DFT results

According to r²SCAN+rVV10, the reaction N2H4(g) + H* → N2H3* + H2(g) (exchange with a surface group; the molecule's H atom bonds to the surface group's H atom, and the rest of the molecule stays on the surface) at a surface In atom on H/InN(0001) (θ_H = 0.75 ML, cell area 1.30 nm²) (remark: other bonds change too) has a ZPE contribution to the surface reaction barrier Ea, referenced to the adsorbed reactant of -0.13 eV, a ZPE correction to the apparent activation barrier, measured from the separated reactants of -0.02 eV, a zero-point vibrational contribution to ΔE_ads in the pre-reaction state of 0.11 eV and a ΔZPE of reaction (separated reactants → separated products) of -0.13 eV. According to r²SCAN+rVV10, the ligand transfer F* + SiBr4 → Br* + SiFBr3, which hands Br to a top Sc atom (originally bonded to 5 F) on ScF3(100) at its fivefold site (1.62 nm² cell) has a zero-point energy contribution to the activation energy from the adsorbed state of 0.00 eV, a zero-point vibrational energy correction to the TS energy, with separated reactants as the zero of energy of 0.01 eV, a change in zero-point energy on adsorption, before reaction of 0.03 eV and a ΔZPE of reaction (separated reactants → separated products) of 0.02 eV. According to r²SCAN+rVV10, the etch step (*O)3SiF + CH3F(g) → (*O)2SiF2 + *OCH3 (CH3F breaking the Si-O back bond) on amorphous SiO2 with 4.1 F per nm² (at the Si that starts bonded to F at 1.56, O at 1.61, O at 1.62 and O at 1.64 Å, whose 1.61 Å bond breaks, 1.45 nm² cell) (remark: one patch of a glass that a learned potential made; one site of one small amorphous model; other bonds change too; the surface is metastable, as it has a lower form) has a zero-point contribution to the activation barrier measured from the adsorbed reactant of -0.05 eV, a change in zero-point energy from the separated reactants to the transition state of -0.02 eV and a change in zero-point energy from the separated reactants to the product of 0.07 eV. At the r²SCAN+rVV10 level, the reaction AsH2C(CH3)3(g) + CH3* → AsHC(CH3)3* + CH4(g) (exchange with a surface group; the molecule's H atom bonds to the surface group's C atom, and the rest of the molecule stays on the surface) at a surface Ga atom on otherwise clean GaAs(001) c(4x4)α (adjacent As capped with H, central dimer of the block, 1.28 nm² supercell) shows a ZPE contribution to the surface reaction barrier Ea, referenced to the adsorbed reactant of -0.08 eV, a ZPE correction to the apparent activation barrier, measured from the separated reactants of -0.07 eV, a zero-point vibrational contribution to ΔE_ads in the pre-reaction state of 0.01 eV and a ΔZPE of reaction (separated reactants → separated products) of 0.02 eV. At the r²SCAN+rVV10 level, the etch step (*N)2(*NH)Si(CH3) + HCl(g) → (*N)2(*NH)SiCl + CH4(g) (HCl replacing CH3) on β-Si3N4(0001) with NH2 and NH coverages of 6.0 and 6.0 nm⁻² (supercell cross-section 1.50 nm²) (remark: a proton is already shared or passed in the adsorbed state; the saddle may be that of another motion) shows a zero-point contribution to the activation barrier measured from the adsorbed reactant of -0.06 eV. At the r²SCAN+rVV10 level, the reaction O-H* + O-SiH2(NEt2)* → (O)2SiH2* + HNEt2 (later ligand exchange; following O-H* + SiH2(NEt2)2 → O-SiH2(NEt2)* + HNEt2; the grafted Si is bonded to one O of the surface) on hydroxylated m-HfO2(001) (7.6 bridging OH nm⁻²) (slab area 1.06 nm² per cell) shows a ΔE_ZPE for the activation barrier of 0.04 eV and a zero-point vibrational energy correction to the reaction energy with the products separated of 0.00 eV. According to r²SCAN+rVV10, the etch step (*Ge)Ge(OH)3 + H2O(g) + NH3(g) → *GeH + Ge(OH)4(g) + NH3(g) (H2O breaking the last Ge-Ge back bond, with NH3 as the proton's relay; once the site has reacted with 2 H2O) on slab of Ge(111) whose top-layer atoms are each capped with one H (supercell cross-section 1.25 nm²) has a zero-point contribution to the activation barrier measured from the adsorbed reactant of 0.05 eV, a change in zero-point energy from the separated reactants to the transition state of 0.23 eV and a zero-point correction ΔE_ZPE to the adsorption energy of the co-adsorbed reactant pair of 0.18 eV. According to r²SCAN+rVV10, the etch step (*Si)2(*SiCl)SnCl → the surface without it + SnCl2(g) (SnCl2 leaving, with its neighbour's Cl; Sn in place of the reacting Si atom) on dimerized Si(100)-(2×1) with one terminal Si-Cl bond per dimer atom (supercell cross-section 1.18 nm²) (remark: a structure isn't fully relaxed; the saddle may be that of another motion) has a zero point correction to the reaction barrier of -0.11 eV.